{"formula": "orthorhombic Ta₂TiBi", "sg": "Cmcm, orthorhombic", "xc": "r2SCAN meta-GGA", "density of electronic states g(E) within roughly 0.2 eV on either side of the Fermi level [states/eV per atom]": 0.763}